Calculated properties

We ran HSE06 hybrid DFT on Na2Tl6TeBr7 (space group Cm) (middle pair) (remark: doubtful: it includes the strain energy of another functional's geometry) and found that its E_int of the pair (< 0 for attraction) is -1.097 eV.